DFT results

rev-vdW-DF2 predicts that the band of the symmetric N-H stretch of weakly hydrogen-bonded NH2 bonded to Si (one mode per cell) at the reacting site after the step N-H* + MoO2Cl2 → N-MoO2Cl* + HCl on NH2/H-terminated Si(100)-(2×1) (one of each per dimer, all NH2 on the same side of the dimer row) (supercell cross-section 1.2 nm²) (remark: the product may have lower forms) has an average length of the bonds undergoing the stretching vibration of 1.020 Å.
DFT-PBEsol predicts that boron impurity at the CSL Σ9 (221)[1-10] symmetric tilt boundary in fcc rhodium (Γ = 1/0.87 atoms/nm²) (remark: only its sign in r2SCAN was checked against measurements) has a Rice-Wang ΔW_sep per solute, no solute migration to a better surface site after cleavage (< 0 embrittling) of 0.58 eV.
DFT-PBEsol predicts that polar orthorhombic (Pca2_1) HfO2, Y on 6.25% of cation sites, compensating O vacancies on 1.56% of O sites, uncompensated O vacancies on 1.56% of O sites (stress-free, single Hf30Y2O62 special quasirandom structure, collective polarization reversal through the nonpolar tetragonal intermediate) (remark: not checked against measurements) has a transition-state energy for polarization switching, relative to the initial polar state of 67.7 meV per formula unit, a ΔE between final and initial polarization states, E_final − E_initial, with dopants kept on their original sites of 23.9 meV per formula unit and a half the switched polarization along c of 49.8 μC/cm2.
scalar-relativistic CCSD(T) predicts that a pair of neutral Kr and Ru atoms in vacuum (lowest state found, impact parameter b = 0, vs. E_cm) (remark: not checked against measurements; less sure, as one determinant describes the pair poorly) has a distance of closest approach at 1 eV of 2.302 Å.